Computed values

Q: What does optB88-vdW//rev-vdW-DF2 give for TiH(NH2)F(a) → Ti(NH2)F(a) + H(a) on TiN(100)-N/Ti (remark: this method puts whole depositions too far uphill)?
A: The reaction energy (each species adsorbed separately) is 0.76 eV.

Task: estimate the rev-vdW-DF2//r2SCAN+rVV10 result for the reaction Si(nPr)(OMe)3 → Si(nPr)(OMe)2* + OMe* (Si(nPr)(OMe)3 = trimethoxy(propyl)silane) on bare Ru(0001) (1.01 nm² cell) (remark: not checked against measurements).
Answer: reaction energy (from the separated reactants to the adsorbed products, with the surface annealed) -1.93 eV

Q: What does optB88-vdW//rev-vdW-DF2 give for the reaction CHNH2* → NH2* + CH* on Si-terminated IrSi(011) (axes b < a < c) (remark: not checked against measurements)?
A: The reaction energy (each species adsorbed separately) is 0.00 eV.

Q: What does r2SCAN+rVV10 give for the reaction O-H* + CoCp2 → O-Co(C5H5)* + CpH (CoCp2 = bis(cyclopentadienyl)cobalt) at a full inhibitor layer of bis(dimethylamino)dimethylsilane (bound by SiMe2(NMe2)2 + H* → SiC4H12N* + C2H7N; 2.1 per nm²), less one molecule per cell, on amorphous SiO2 with 4.1 OH per nm² (1.45 nm² cell) (remark: not checked against measurements; one patch of a glass that a learned potential made; the reference layer relaxed to a lower form; the slab has a lower form)?
A: The reaction energy (from the separated reactants to the adsorbed products) is -0.34 eV and the reaction energy (from the separated reactants to the separated products) is 0.60 eV.

Q: What does HSE06-D3(BJ)//r2SCAN+rVV10 with a CCSD(T) cluster correction give for the etch step (*Ge)(*Si)SiF2 + H(g) → (*Si)SiHF2 + *Ge• (H• breaking the Si-Ge back bond, from the Si side; once the site has reacted with 1 F2) on Si0.5Ge0.5(100)-(2×1), with one F on each dimer atom (initial coordination shell of one Si at the site: 2 F at 1.59 and 1.59 Å, 1 Si at 2.34 Å, 1 Ge at 2.38 Å, supercell area 1.22 nm²) (remark: not checked against measurements; its electronic state is in doubt; one random arrangement of the alloy)?
A: The reaction energy (from the separated reactants to the product) is -1.35 eV.

Task: estimate the r2SCAN+rVV10//rev-vdW-DF2 result for iodine abstraction from adsorbed Al(CH3CH(CH2)CH3)2I by the aluminum/scandium-terminated (111) face of Al3Sc to leave Al(CH3CH(CH2)CH3)2 and I on the surface (remark: this method puts whole depositions too far uphill; an adsorbate has partly split).
Answer: reaction energy (each species adsorbed separately) -0.21 eV

Q: What does optB88-vdW//rev-vdW-DF2 give for AlHCl2* → AlCl2* + H* on Rh(111) (remark: this method puts whole depositions too far uphill)?
A: The reaction energy (each species adsorbed separately) is -0.02 eV.

Task: estimate the optB88-vdW//rev-vdW-DF2 result for cyclo[CCHCH(O)CHCH](ads) → CHCH(O)CHCHC(ads) on W(110) (remark: not checked against measurements).
Answer: reaction energy (each species adsorbed separately) -0.53 eV

Q: What does rev-vdW-DF2 give for the surface reaction CNH_ads → NH_ads + C_ads at the Al/Co-terminated (110) surface of CoAl (remark: not checked against measurements)?
A: The reaction energy (each species adsorbed separately) is -0.21 eV.

Task: estimate the PBE0-D3(BJ) on r2SCAN+rVV10 geometries result for the reaction Si-Si + NH3 → Si-NH2 + H-Si of one molecule with one Si-Si bond in a-Si:H (10% H, H12Si108 cell) (cleaving one typical 2.37 Å bond, attacked Si 4-fold and leaving Si 4-fold coordinated by Si, angles to the bond at the leaving atom 90°, 96° and 116°) (remark: the same calculation in r2SCAN+rVV10 missed its lab check on reaction energies; a learned potential made the glass; other bonds change too; some cells of the glass have a lower form).
Answer: reaction energy (from the free gas and the empty glass, negative if favourable) 0.57 eV

Q: What does optB88-vdW//rev-vdW-DF2 give for Ta(NH2)I2(ads) → TaI2(ads) + NH2(ads) on ε-TaN(10-11) (N termination) (remark: this method puts whole depositions too far uphill)?
A: The reaction energy (each species adsorbed separately) is -0.33 eV.

Task: estimate the rev-vdW-DF2 result for cleavage of fluorine from surface-bound TiF2, with TiF and F both staying adsorbed, on C54-TiSi2(111) terminated by silicon (remark: this method puts whole depositions too far uphill).
Answer: reaction energy (each species adsorbed separately) 0.03 eV

Q: What does optB88-vdW//rev-vdW-DF2 give for the reaction CCHCHCCHO* → CHCHCCHO* + C* on Ir(111) (remark: not checked against measurements)?
A: The reaction energy (each species adsorbed separately) is 0.17 eV.

Task: estimate the optB88-vdW//rev-vdW-DF2 result for loss of one I atom from adsorbed MoI3 to the surface, forming MoI2* and I*, on Si-terminated MoSi2(112) in the tetragonal phase (remark: this method puts whole depositions too far uphill).
Answer: reaction energy (each species adsorbed separately) -0.26 eV

Task: estimate the HSE06-D3(BJ)//r2SCAN+rVV10 result for the reaction Ge2H6(g) → GeH3* + GeH3* (dissociative adsorption; the two halves go to facing atoms of two dimer rows) at whichever two nearby dimer atoms give the lowest path (bare Si and bare Si) on clean Si(001)-2×1 at an in-plane strain of +3.0% (surface cell area 2.51 nm²) (remark: not checked against measurements; the path was followed in a higher electronic state).
Answer: reaction energy (from the separated reactants to the product) -2.59 eV

Task: estimate the r2SCAN+rVV10 result for the reaction O-H* + ZrCp(NMe2)3 → O-Zr(C5H5)(NMe2)2* + HNMe2 (first ligand exchange) on amorphous HfO2 with a surface OH concentration of 6.7 per nm² (surface cell area 1.19 nm²) (remark: not checked against measurements; one patch of a glass that a learned potential made; other bonds change too).
Answer: reaction energy (from the separated reactants to the separated products) -1.48 eV, reaction energy (from the separated reactants to the adsorbed products, before desorption) -2.11 eV and desorption energy of the gaseous product 0.63 eV

Task: estimate the r2SCAN+rVV10 result for the reaction [C2H5S]* + MoO2Cl2 → Cl* + [C2H5S]MoO2Cl* at a full inhibitor layer of ethanethiol (bound by EtSH → C2H5S* + ½ H2; 5.9 per nm²) on bare Mo(110) (1.54 nm² cell) (remark: not checked against measurements).
Answer: reaction energy (from the separated reactants to the adsorbed products) -1.30 eV and reaction energy (from the separated reactants to the separated products) 1.34 eV

Task: estimate the optB88-vdW//rev-vdW-DF2 result for the reaction Al(dmap)Cl* → AlCl* + dmap* on Al-terminated θ-CuAl2(001) (dmap: 1-dimethylamino-2-propoxide) (remark: this method puts whole depositions too far uphill).
Answer: reaction energy (each species adsorbed separately) 0.48 eV

Q: What does HSE06-D3(BJ)//r2SCAN+rVV10 give for the reaction NH2* + APTES → C9H22NO3Si* + NH3 (APTES = (3-aminopropyl)triethoxysilane) on amorphous Si3N4 with 4.3 NH2 and 4.3 NH per nm² (1.16 nm² cell) (remark: not checked against measurements; its edge-sharing tetrahedra may be unusually reactive; one patch of a glass that a learned potential made; the slab has a lower form)?
A: The reaction energy (from the separated reactants to the adsorbed products) is -1.40 eV, the reaction energy (from the separated reactants to the separated products) is -0.92 eV and the desorption energy of the gaseous product is 0.48 eV.

Q: What does optB88-vdW//r2SCAN+rVV10 give for the reaction Ru(dmbd)(CO)3 → Ru(dmbd)(CO)2* + CO* (Ru(dmbd)(CO)3 = tricarbonyl(2,3-dimethylbutadiene)ruthenium) at a full inhibitor layer of ethanol (bound by EtOH → C2H5O* + ½ H2; 4.7 per nm²), less one molecule per cell, on clean Cu(111) surface (1.48 nm² surface unit cell) (remark: not checked against measurements; the inhibitors move aside, over an unknown barrier)?
A: The reaction energy (from the separated reactants to the adsorbed products) is 0.15 eV.

Q: What does r2SCAN+rVV10 give for the reaction Ru(PhEt)(Et-chd) → Ru(PhEt)* + Et-chd (Ru(PhEt)(Et-chd) = (1-ethyl-1,4-cyclohexadiene)(ethylbenzene)ruthenium) on OH-terminated amorphous TiO2 (4.1 OH nm⁻²) (1.46 nm² surface unit cell) (remark: not checked against measurements; its electronic state is in doubt; may be too low, as electrons probably enter the slab's coarsely sampled conduction band; one patch of a glass that a learned potential made)?
A: The reaction energy (from the separated reactants to the separated products) is 0.55 eV.

Q: What does rev-vdW-DF2//r2SCAN+rVV10 give for the reaction O-H* + MoF6 → O-MoF5* + HF on OH-terminated amorphous Ta2O5 (4.7 OH nm⁻²) (1.27 nm² surface unit cell) (remark: not checked against measurements; one patch of a glass that a learned potential made; other bonds change too; the slab has a lower form)?
A: The reaction energy (from the separated reactants to the adsorbed products) is -1.75 eV, the reaction energy (from the separated reactants to the separated products) is -1.30 eV and the desorption energy of the gaseous product is 0.45 eV.

Q: What does r2SCAN+rVV10//rev-vdW-DF2 give for SiH2N(CH3)2* decomposition to N(CH3)2* and SiH2* over the Si-terminated (210) facet of HfSi (lattice parameters ordered b < c < a) (remark: not checked against measurements)?
A: The reaction energy (each species adsorbed separately) is 0.54 eV.

Task: estimate the r2SCAN+rVV10//rev-vdW-DF2 result for the elementary step Al(N(CH3)2)Cl* → N(CH3)2* + AlCl* on Al3Ta(110) (Al termination) (remark: this method puts whole depositions too far uphill).
Answer: reaction energy (each species adsorbed separately) 0.79 eV

Q: What does RPBE//rev-vdW-DF2 give for AlI2(a) → AlI(a) + I(a) on NiAl(110)-Al/Ni (remark: this method puts whole depositions too far uphill)?
A: The reaction energy (each species adsorbed separately) is -0.08 eV.

Q: What does optB88-vdW//r2SCAN+rVV10 give for the reaction MoCl5 → MoCl5* (between the inhibitors) at a full inhibitor layer of bis(dimethylamino)dimethylsilane (bound by SiMe2(NMe2)2 + H* → SiC4H12N* + C2H7N; 1.8 per nm²) on OH-terminated amorphous Al2O3 (7.2 OH nm⁻²) (1.11 nm² surface unit cell) (remark: not checked against measurements; one patch of a glass that a learned potential made; the slab has a lower form)?
A: The reaction energy (from the separated reactants to the adsorbed products) is -1.77 eV.

Task: estimate the rev-vdW-DF2 result for the reaction Co(CH2CHCH2)* + H* → Co* + CH3CHCH2* on Co/Si-terminated CoSi(100) (remark: this method puts whole depositions too far uphill).
Answer: reaction energy (each species adsorbed separately) 0.48 eV

Q: What does optB88-vdW//rev-vdW-DF2 give for the Ti(C2H4)(CH3)Cl2* → Ti(CH3)Cl2* + C2H4* reaction on aluminum-terminated γ-TiAl(110) (remark: this method puts whole depositions too far uphill)?
A: The reaction energy (each species adsorbed separately) is 0.59 eV.

Task: estimate the rev-vdW-DF2 result for CH3CC(ads) → CH2CC(ads) + H(ads) on Al-terminated Al3Ti(110) (remark: not checked against measurements).
Answer: reaction energy (each species adsorbed separately) 0.32 eV

Task: estimate the RPBE//rev-vdW-DF2 result for the dissociation of SiClN(C(CH3)(NCH3))(CH3)* into SiN(C(CH3)(NCH3))(CH3)* and Cl* on Si-terminated CoSi2(111) (remark: not checked against measurements).
Answer: reaction energy (each species adsorbed separately) -0.29 eV

Q: What does r2SCAN+rVV10//rev-vdW-DF2 give for the dissociation of Mo(NH2)Cl3* into MoCl3* and NH2* on Mo/N-terminated β-Mo2N(001) (remark: this method puts whole depositions too far uphill; may include the slab's own magnetism)?
A: The reaction energy (each species adsorbed separately) is 0.92 eV.

Q: What does rev-vdW-DF2 give for the reaction TaH3(cyclo[CCHCHCHCH])(Cp)* → TaH3(Cp)* + cyclo[CCHCHCHCH]* on Si-terminated TaSi2(10-12) (remark: this method puts whole depositions too far uphill; the surface itself rearranges)?
A: The reaction energy (each species adsorbed separately) is -0.69 eV.